Computed values

At the MACE-MPA-0 (machine-learned potential) level, Ru2Ir9Co [P4/mmm] (under 1.5 GPa) shows an average volume per atom of 14.1 Å³/atom. According to PET-OMAD-S (machine-learned potential), Ga5Al3Bi8 [Amm2] has a B_0 of 40 GPa. At the r²SCAN level, Zr6C [P-31m] shows a DOS within ~0.2 eV of E_F of 0.772 states/eV per atom, a G_VRH of 55.51 GPa, a Young's modulus (Voigt–Reuss–Hill average) of 141.4 GPa, an elastic modulus C11 of 183.9 GPa, an elastic modulus C12 of 64.30 GPa and an elastic modulus C13 of 64.31 GPa. According to SOGGA11, In4GaN5 [I-4] has an average volume per atom of 14.8 Å³/atom. At the GGA-PBEsol level, Pd8TeS [P-4] (+4.5% shear strain between [110] and [001]) shows a calculated VBM–CBM gap of 0.00 eV. At the SOGGA11 level, Zr2FeIn3 [P6_3/mmc] (in the Zr2FeAl3 lattice) (remark: doubtful) shows a largest single-site spin moment (m_max) of 0.426 Bohr magnetons. According to PET-MAD-S 1.6+D3(BJ) (machine-learned potential), KAsHf2O6 [Amm2] (under 3 GPa) has an average volume per atom of 13.5 Å³/atom. At the rVV10 level, C14H10Ga2Cl4O4 [P-1] shows an average volume per atom of 13.0 Å³/atom. At the LDA level, ZrPb [Cmcm] (remark: doubtful: it includes the strain energy of another functional's geometry) shows a heat of formation of -0.20 eV/atom. According to TASK, Be2SSe [I-42d] (-3% equibiaxial strain in (100), other strain components zero) has a harmonic average of the effective mass of holes over crystal directions of 0.473 m0. At the GGA-PBEsol level, CsMg2Zn2Bi3 [R-3m] shows a heat of formation of -0.18 eV/atom. According to r²SCAN, Mg3Pt2In2 [R-3m] has a volumetric mass density of 8.574 g cm⁻³, an avg. NN distance r_NN of 2.713 Å, an a of 4.632 Å, a cell length c of 21.66 Å and an average Pt-site bond length (11 nearest neighbors) of 2.912 Å. According to GGA-PBEsol, La3TiSb5 [P63/mcm] (-3% uniaxial strain along [11-20]) has an average volume per atom of 26.3 Å³/atom. According to GGA-PBEsol, CsRbNa2Cd2O4 [C2] (-1.2% biaxial strain in the (001) plane) has a calculated direct band gap of 1.337 eV. According to r²SCAN, Zr2CoGe [P2_1/m] has a heat of formation of -0.61 eV/atom. At the PET-OMat-S+D3(BJ) (machine-learned potential) level, InGeS3 [C2/m] (remark: without LO-TO splitting) shows a highest-frequency Γ mode without LO–TO splitting of 417 1/cm.